Calculated properties

(2×2)-O/Ru(0001) with 1/4 ML of O at hcp sites, reaction SiMe3(NMe2) → C5H14NSi* + H* (by C-H scission, on the surface's metal atoms; SiMe3(NMe2) = (dimethylamino)trimethylsilane), 1.01 nm² of surface per supercell by RPBE//r²SCAN+rVV10 (remark: not checked against measurements) → reaction energy from the separated reactants to the adsorbed products 0.86 eV
2-atom gold cluster on an unsupported MoS$_2$ monolayer with one out of 16 upper-layer S atoms missing, most stable 3D or vertical isomer by r²SCAN+rVV10 → shortest intracluster Au–Au distance 2.50 Å, min. distance to a surface molybdenum atom 2.76 Å, cluster charge by Bader (QTAIM) partitioning -0.53 e, net spin magnetisation of the cluster by Hirshfeld partitioning 0.0 μB, adhesion energy relative to the free cluster frozen in its supported geometry (positive = bound) 3.21 eV
Fe3 cluster on H-terminated Si(111) (one H per top Si atom), lowest energy found, reactions with the surface allowed by r²SCAN+rVV10 (remark: it reacts with the surface, and a lower structure may well be missing) → shortest intracluster Fe–Fe distance 2.21 Å, min. distance to a surface hydrogen atom 1.70 Å, net spin magnetisation of the cluster by Hirshfeld partitioning 9.2 μB, adhesion energy relative to the free cluster frozen in its supported geometry (positive = bound) 5.07 eV
quartz (SiO$_2$) in P3$_2$21, trigonal, palladium on the silicon site (PdSi), total spin moment of 2 μB in the 0 charge state and 1 μB in the -1 charge state, with a metastable structure in the 0 charge state by HSE06 hybrid DFT (remark: a lower state was found) → charge-state transition level (0/-1) referenced to the VBM 2.75 eV, charge-state transition level (0/-1) under the CBM 5.08 eV
alpha-Al2O3 in R-3c, Mn on Al's site, charge -1, 5 unpaired electrons by r2SCAN meta-GGA → on-site force constant of Mn along the softest direction 11.7 eV/Å², intermediate principal value of the onsite force-constant tensor Φ$_{ii}$ of the manganese atom 18.9 eV/Å², Mn self-force constant along the stiffest principal axis 18.9 eV/Å²
zinc blende SiGe in F$\bar{4}$3m, cubic, oxygen–fluorine complex (O$_\text{i}$–F$_\text{i}$), atomically ordered alloy, global-minimum geometry for each charge state q by r2SCAN meta-GGA (remark: not checked against measurements) → charge-state transition level (+1/-1) referenced to the VBM 0.21 eV, dε(+1/-1)/dP, referenced to the VBM -24 meV/GPa, d[E$_C$ − ε(+1/-1)]/dP 6 meV/GPa
CuAu-ordered GaAlAs$_2$, titanium interstitial (Ti$_\text{i}$), ordered alloy, under the most favorable growth conditions for the defect, Δμ_Ti = -1.32 eV relative to the elemental phase by r²SCAN with HSE06 band edges (remark: a lower state may be missing; an unsure finite-size correction; not checked against measurements) → formation energy (charge +4, Fermi level at VBM) 1.33 eV, formation energy (charge +3, Fermi level at VBM) 1.38 eV
slab model of the tetragonal HfO$_2$ (112) surface (P42/nmc, free-standing, 8 cation layers), O exchanged for NH on both surfaces at 1 per 36 Å² each, indexed to lattice parameters 3.6, 3.6 and 5.2 Å by one-shot HSE06 on r²SCAN+rVV10 orbitals and geometries (remark: not checked against measurements; it may have no barrier to the lower form; sensitive to the arrangement of H; only metastable; the k-mesh can miss a band edge) → mean IE of the two faces 6.29 eV, depth of the conduction band minimum below the vacuum level, averaged over both faces 1.65 eV, calculated band-gap energy (counting any surface states) 4.64 eV
gaseous Sn(O2CH)2⁺, doublet, cation of: bis(formato)tin by ωB97X-D3(BJ) → zero-point energy 1.309 eV
La-doped wurtzite GaN with La on 33.3% of cation sites, (0001) film, -2% epitaxial strain, one Ga$_{32}$La$_{16}$N$_{48}$ SQS supercell by DFT-LDA (remark: not checked against measurements) → static dielectric constant perpendicular to c at fixed strain 17.76, static relative permittivity ε$_r$ along c at constant strain 19.78
bare MgO(100), Cl atom (bonded to Mg of the surface) of reacted SiMe3Cl (split into C3H9Si (on O) and Cl (on Mg)), coverage 0.71 per nm² by r²SCAN on r²SCAN+rVV10 geometries (remark: other products may be lower) → ground-state QTAIM charge of Cl -0.87 e, Cl Bader charge (core-hole state, incl. hole charge) -0.01 e, adsorbate's uptake of Bader electrons in response to core ionisation (overstates the charge transfer) 0.11
the transition state of the gas-phase abstraction Ru(CH2CHCHCH2)(PhEt) + Cl → Ru(cyclo[C(CH2CH2)CHCHCHCHCH])(CH2CHCHCH2) + HCl, doublet path; PhEt: ethylbenzene by ωB97X-D3(BJ) → length of the breaking C–H bond 1.41 Å, order of the breaking carbon-hydrogen bond from Mayer analysis 0.41, length of the forming Cl–H bond 1.46 Å, MBO(Cl···H) for the bond being formed 0.62
bare Mo(110) versus bare amorphous HfO2, initial uptake of MoCl5 with no inhibitor, p$_{precursor}$ = 10 Pa by transition-state theory on optB88-vdW//r²SCAN+rVV10 (no better than guessing on published processes) (remark: r2SCAN+rVV10 missed its lab check on sticking probabilities; first steps on ideal surfaces, not a film's selectivity; one patch of a glass that a learned potential made; this approach missed its lab check on selectivity; uptake on Mo(110) may be too high; uptake on bare HfO2 may be too high) → log10 of the uptake rate on Mo(110) over that on bare HfO2 (250 °C) 0.0, log10 of the uptake rate on Mo(110) over that on bare HfO2 (400 °C) 0.0, log10 of the uptake rate on Mo(110) over that on bare HfO2 (550 °C) 0.0
the gas-phase dissociative ionization e⁻ + BCl(OH)2 → BCl(OH)⁺ + OH + 2 e⁻ by B2GP-PLYP-D3(BJ)//ωB97X-D3(BJ) (remark: not checked against measurements) → thermochemical onset at 0 K 13.25 eV
zinc blende GaP, vacancy on the gallium sublattice (VGa), charge 0, spin 3/2, about Td symmetry, nucleus: Ga with 4 P at 2.36 to 2.37 Å, 5.98 Å from the atom with the most spin, mean of 12 alike by HSE06 hybrid DFT (remark: the isotropic part lacks core polarization) → ⁶⁹Ga isotropic hyperfine coupling 1.89 MHz, Ga-69 dipolar hyperfine constant A$_{dip}$ (A∥ = A$_{iso}$ + 2A_dip) 0.69 MHz
amorphous InGaZnO4 (cooled at 3 K/ps), In atom (neighbours O at 2.07, 2.10, 2.15, 2.19, 2.32 and 2.39 Å; nearest metal In at 3.20 Å; 3.29 Å from the defect) at interstitial H (charge 0; as H on metal; nearest metals Zn at 1.7 Å, Zn at 1.7 Å, Ga at 2.8 Å, In at 3.1 Å and In at 3.2 Å) by HSE06 on r²SCAN geometries (remark: a learned potential made the glass; the structure isn't a minimum in HSE06; this form is never the stable one in HSE06) → N$_s$↑ − N$_s$↓ in the atom's PAW sphere -0.002 electrons, p-orbital spin population in the atom's PAW sphere -0.002 electrons, d component of the site-projected spin magnetisation (PAW sphere) 0.001 electrons